Simulation summary

Calculations on Na3CeI4Br2 in C2 with HSE06 yield a sizes of the largest moments within atomic spheres (Ce) of 1.00 μB.
Calculations on BaCrSbO6 in P312 with HSE06 yield a sizes of the largest moments within atomic spheres (Cr) of 1.01 μB.
Calculations on Li4CrOsO6 in C2 with HSE06 yield a sizes of the largest moments within atomic spheres (Cr) of 2.43 μB, a sizes of the largest moments within atomic spheres (Os) of 1.45 μB and a sizes of the largest moments within atomic spheres (O) of 0.11 μB.
Calculations on KAg4F7 in Cm with HSE06 yield a sizes of the largest moments within atomic spheres (Ag) of 0.58 μB and a sizes of the largest moments within atomic spheres (F) of 0.10 μB.